SrHSCl (space group P63mc) was studied in MN15, where its calculated E_g^dir equals 6.082 eV. Within HSE06, BeZnSnPbP4 (space group I-4) (on the lattice of BeZnSnPbAs4) is found to have a calculated E_g^dir of 0.793 eV. ZrTi2Pt3Si3 (space group P3m1, #156) was studied in HSE06, where its calculated E_g^dir equals 2.214 eV. Rb3BAs2 (space group C2/c, #15) was studied in MS0, where its calculated E_g^dir equals 2.139 eV.